Formula, Symmetry, Functional, Volume [Å³ per atom]
C14H16CuN2O6, P-1, r²SCAN+rVV10, 9.4
LiRbTe3Th, Cmcm, r²SCAN+rVV10, 35.4
Cu3F12KRb4, I4/mmm, DFT-r2SCAN, 15.2
C28H24CoN4O10, P-1, r²SCAN+rVV10, 9.2